Calculated properties

| Crystal | Space group | System | Method | Remark | Result |
|---|---|---|---|---|---|
| NiSi | Pnma | isostructural with MnP, axes chosen so that b < a < c, one-dimensional strain normal to (001), lateral dimensions held constant | DFT (r2SCAN) | not checked against measurements; approximate; only a few wavevectors were tested | Cauchy stress at the first lattice instability (elastic type) 19.3 GPa; relative elongation ΔL/L_0 at the first loss of stability 11.3 % |
| Rh | Fm3̄m | shear plane (110), shear direction [11̄0], remaining stresses zero | DFT (r2SCAN) | not checked against measurements; run without spin, though a magnetic state lies lower at the highest stress; approximate; only a few wavevectors were tested | ideal strength (true stress, limited by phonon instability) 17.6 GPa; engineering shear strain at the onset of instability 17.1 % |